Computed values

Crystal, Symmetry, System, Functional, Remark, Result
SrTaAsO6, #149, -, r2SCAN, -, high-frequency dielectric constant 3.61; ε_ion 9.85; refraction index 1.90; linear birefringence 0.271; reflectivity below the band gap 0.096; electronic contribution to the polarizability 13.5 Å³ per formula unit
RbZn2(BO3)Br2, #155, -, r2SCAN, -, maximum longitudinal piezoelectric stress coefficient 0.12 C/m2; maximum longitudinal piezoelectric strain coefficient 2.5 pC/N; largest shear piezoelectric strain coefficient 5.6 pC/N; magnitude of the hydrostatic piezoelectric coefficient dh 0.0 pC/N; maximum longitudinal piezoelectric voltage coefficient 63.4 mV m/N; square of the maximum thickness-mode electromechanical coupling factor 0.4 %
C2H4Cl2Pt, #2, -, HSE06, -, high-frequency dielectric constant 3.26; refraction index 1.80; linear birefringence 0.278; reflectivity below the band gap 0.082; electronic contribution to the polarizability 12.3 Å³ per formula unit
CoSc7Cl12, R-3, -, r2SCAN + SOC, "The undoped crystal's own electrons and holes change the coefficient by 10 μV/K or more up to 10¹⁹ per cm³ at 300 K, up to 10²¹ at 600 K and up to 10²¹ at 900 K, and the second set's often at heavier doping and lower temperature too. Those values hang on the gap, and on giving electrons and holes the same relaxation time. r2SCAN usually makes a gap too narrow. HSE06 gives these bands a gap of 0.65 eV", a-axis electrical conductivity per relaxation time σ/τ of the undoped material at 300 K 0.11 ×10¹⁸ per Ω m s; a-axis electrical conductivity per relaxation time σ/τ of the undoped material at 600 K 1.3 ×10¹⁸ per Ω m s; a-axis electrical conductivity per relaxation time σ/τ of the undoped material at 900 K 2.7 ×10¹⁸ per Ω m s; ratio of c-axis electrical conductivity to relaxation time at 300 K without doping 0.11 ×10¹⁸ per Ω m s; ratio of c-axis electrical conductivity to relaxation time at 600 K without doping 1.2 ×10¹⁸ per Ω m s; ratio of c-axis electrical conductivity to relaxation time at 900 K without doping 2.7 ×10¹⁸ per Ω m s
SnBS3, P21/c, -, r2SCAN+rVV10, without LO-TO splitting, highest phonon wavenumber at q = 0 (without LO–TO splitting) 739 cm^-1
Ba2PtZrO6, #225, -, r2SCAN, -, per-axis rms displacement of Ba atoms from equilibrium at 0 K 0.035 Å; per-axis rms displacement of Pt atoms from equilibrium at 0 K 0.023 Å; per-axis rms displacement of Zr atoms from equilibrium at 0 K 0.031 Å; per-axis rms displacement of O atoms from equilibrium at 0 K 0.057 Å
As2OS2, #1, T = 300 K, r2SCAN+rVV10, -, median mean free path of heat carriers 12 nm; median vg (heat carriers) 1.9 km s⁻¹; median phonon lifetime (heat-carrying modes) 6.4 ps
GeS2 (germanium disulphide), #72, T = 600 K, r2SCAN+rVV10, -, LTC along the c-axis 8.2 W/(m K)
ZrAl8C7, R-3m, at 600 K, r2SCAN, -, cutoff frequency for 50% of the phonon heat transport 162 cm^-1; cutoff frequency for 90% of the phonon heat transport 416 cm^-1
AgPb2Br5, C2/c, electrons, r2SCAN + SOC, -, maximum PF/τ at 300 K 11 ×10¹⁰ W/(m K² s); maximum PF/τ at 600 K 16 ×10¹⁰ W/(m K² s); maximum PF/τ at 900 K 16 ×10¹⁰ W/(m K² s)
ZnAl4As4Se, R3m, holes, r2SCAN + SOC, -, "S (900 K, doping 1e+18 cm⁻³) 634 μV K⁻¹; S (900 K, doping 1e+19 cm⁻³) 438 μV K⁻¹; S (900 K, doping 1e+20 cm⁻³) 253 μV K⁻¹; S (900 K, doping 1e+21 cm⁻³) 116 μV K⁻¹"
CsCd4P3, #123, T = 300 K, r2SCAN+rVV10, -, median mean free path of heat carriers 10 nm; median vg (heat carriers) 1.5 km s⁻¹; median phonon lifetime (heat-carrying modes) 8.3 ps
CaIn2O4, Cmcm, electrons, HSE06 + SOC, -, "S (300 K, doping 1e+18 cm⁻³) -325 μV K⁻¹; S (300 K, doping 1e+19 cm⁻³) -145 μV K⁻¹; S (300 K, doping 1e+20 cm⁻³) -38 μV K⁻¹"
NiZr6Cl15, Im-3m, -, r2SCAN, without LO-TO splitting, highest phonon wavenumber at q = 0 (without LO–TO splitting) 314 cm^-1
Ba6PtS5, C2/m, -, r2SCAN+rVV10 and r2SCAN, -, frequency of the strongest IR mode 159 cm^-1; IIR of the strongest band 1259 km/mol; sum of infrared (IR) band intensities 4144 km/mol; highest polar longitudinal optical phonon frequency 249 cm^-1
BiInO4, P2/c, at 300 K, r2SCAN, -, median mean free path of heat carriers 58 nm; median vg (heat carriers) 2.4 km s⁻¹; median phonon lifetime (heat-carrying modes) 21 ps